Simulation summary

- hexagonal CoW in No. 194, Ni-on-Co substitution (Ni_{Co}), 1 in 18: r2SCAN meta-GGA ΔE_sub -0.07 eV